First-principles data

compound & symmetry & functional & plasma frequency [eV] & square root of the mean-square Fermi velocity [×10⁵ m/s] & resistivity–mean free path product (ρλ) [×10⁻¹⁶ Ω m²] & minimum plasma frequency [eV] & maximum plasma energy ħω_p [eV] & ρλ product along the best axis [×10⁻¹⁶ Ω m²] \\
\hline
ScPtAlSi & Cmc2$_{1}$, orthorhombic & r2SCAN meta-GGA & 3.78 & 6.03 & 22.4 & 3.58 & 3.91 & 20.3 \\